DFT results

| Compound | System | Method | Remark | IR intensity per cell with the field normal to the surface [km/mol] |
|---|---|---|---|---|
| β-Si3N4(0001) with 6.0 NH2 and 6.0 NH per nm² | band of the antisymmetric N-H stretch of NH2 bonded to Mo (mixed with the antisymmetric N-H stretch of NH2 bonded to Si; one mode per cell) at the reacting site after the step N-MoF5* + NH3 → N-MoF4(NH2)* + HF (earlier: MoF6 binds at N-H and loses F as HF; one surface proton had also moved), 1.5 nm² cell | r2SCAN+rVV10 | not checked against measurements; the product may have lower forms | 4.9 |
| bare AlN(10-10) | band of the antisymmetric C-H stretch of CH3 bonded to Si (the lower in wavenumber of 2 such; 2 modes per cell) at the reacting site after the step SiMe3(NMe2) → SiMe3* + NMe2*, cell area 0.9 nm² | rev-vdW-DF2 | not checked against measurements; the product may have lower forms | 2.3 |
| α-cristobalite SiO2(101) with 4.9 single silanols per nm² | band of the O-H stretch of hydrogen-bonded OH bonded to Si (the lower in wavenumber of 2 such; one mode per cell) at the reacting site after the step O-H* + SiMe2(NMe2)2 → O-SiMe(NMe2)2* + CH4, 1.6 nm² cell | r2SCAN+rVV10 | not checked against measurements; the product may have lower forms | 1000 |
| otherwise H-covered Ge(110) | band of the Si-C stretch of CH3 bonded to Si (mixed with the wag of SiH2 bonded to C and Ge; one mode per cell) at the reacting site after the step SiH3CH3(g) → SiH2CH3* + H* (at two bonded surface atoms (bare Ge and bare Ge)), 1.4 nm² cell | rev-vdW-DF2 | not checked against measurements; the product may have lower forms | 23 |
| hydroxylated α-Al2O3(1-102) surface with 4.1 terminal and 4.1 bridging OH groups per nm² | band of the O-H stretch of OH bonded to Al (5 modes per cell), cell area 1.2 nm² | rev-vdW-DF2 | not checked against measurements | 76 |
| hydroxylated m-HfO2(-111) with 2.3 terminal and 2.3 bridging OH groups per nm² | band of the bend of OH bonded to Hf (3 modes per cell) at the reacting site before the step O-H* + HfI4 → O-HfI3* + HI, cell area 1.3 nm² | PBEsol | not checked against measurements | 61 |
| clean (2 × 1) Si(001) surface | band of the symmetric Si-H stretch of SiH2 bonded to two Ge (one mode per cell) at the reacting site after the step SiH2(g) → SiH2* (at neighbouring atoms of two dimers in one row (bare Ge and bare Ge)), cell area 2.4 nm² | r2SCAN+rVV10 | not checked against measurements; this method's intensities are noisy on Si and Ge, and weak ones by twofold or more; the product may have lower forms | 33 |
| H-passivated Si0.5Ge0.5(100)-2×1 surface with one H atom per dimer atom | band of the symmetric Mo-O stretch of O bonded to Mo (one mode per cell) at the reacting site after the step Si-H* + MoO2Cl2 → Si-MoO2Cl* + HCl, cell area 1.2 nm² | rev-vdW-DF2 | not checked against measurements; one random arrangement of the alloy; the product may have lower forms | 49 |
| GaN(0001) with OH and H2O coadsorbed in a 3:1 ratio and occupying all top-layer Ga sites | band of the O-H stretch of OH bonded to Ga (3 modes per cell), cell area 1.0 nm² | PBEsol | not checked against measurements; the slab has an unscreened polarization field | 25 |
| bare Ru(0001) surface | band of the C-H stretch of CH3 bonded to N (the highest in wavenumber of 5 such; one mode per cell) at the reacting site after the step Hf(NMe2)4 → Hf(NMe2)3* + NMe2*, cell area 1.0 nm² | rev-vdW-DF2 | not checked against measurements; the product may have lower forms | 1.3 |
| bare Mo(110) | band of the up-and-down vibration of H bonded to three Mo (mixed with the in-plane vibration of H bonded to three Mo; 2 modes per cell) at the reacting site after the step H2 → H* + H* (H2 dissociates at a bond to H), 1.1 nm² cell | PBEsol | not checked against measurements; the product may have lower forms | 0.4 |
| bare Co(0001) surface | band of the in-plane vibration of H bonded to three Co (the higher in wavenumber of 2 such; one mode per cell) at the reacting site after the step EtSH → SEt* + H* (EtSH dissociates at a bond to H), cell area 0.8 nm² | r2SCAN+rVV10 | not checked against measurements; the product may have lower forms | 0.0 |
| clean Si0.75Ge0.25(001)-2×1 | band of the antisymmetric Si-H stretch of SiH3 bonded to Si (one mode per cell) at the reacting site after the step SiH4(g) → SiH3* + H* (at the two atoms of one dimer (bare Si and bare Si)), cell area 2.4 nm² | r2SCAN+rVV10 | not checked against measurements; this method's intensities are noisy on Si and Ge, and weak ones by twofold or more; the product may have lower forms | 1.0 |
| OH-terminated monoclinic ZrO2(-111) (4.5 bridging OH nm⁻²) | band of the skeletal bend at Zr bonded to Cl and six O (mixed with the Hf-O stretch of O bonded to Hf and two Zr; bend of OH bonded to Hf and Zr; one mode per cell) at the reacting site after the step O-H* + HfCl4 → O-HfCl3* + HCl, cell area 1.3 nm² | r2SCAN+rVV10 | not checked against measurements; the product may have lower forms | 110 |